Calculated properties

compound; symmetry; functional; theoretical direct gap Eg,dir [eV]
BeHg₄Se₅; I-4; GW (G₀W₀@HSE06); 0.698